Simulation summary

Compound & Symmetry & Case & Method & V/N [Å^3/atom] \\
\hline
Ag2NiSn & Fm-3m & - & LDA & 15.9 \\
GaN$_{4}$Sc$_{3}$ & I4/mmm, tetragonal & - & r2SCAN & 11.0 \\
N$_{3}$Nb$_{2}$V & Immm, orthorhombic & - & MACE-MPA-0 (machine-learned potential) & 10.3 \\
Hf5CN4 & R-3m & +1% biaxial strain in the (0001) plane & PET-OMAD-S (machine-learned potential) & 11.7 \\